First-principles data

harmonic transition-state theory on RPBE//rev-vdW-DF2 run on formation of SiH3* and SiH2* from SiH3SiH2* on the Si-terminated (110) face of Mo3Si precoated with silicon at 14.8 at./nm², supercell area of 1.35 nm² (remark: the surface itself rearranges; an adsorbed state may be short-lived; the layer has a lower arrangement that the search missed) finished: log10 of the backward rate constant in s⁻¹ (300 °C, per site at unit coverages) = 0.2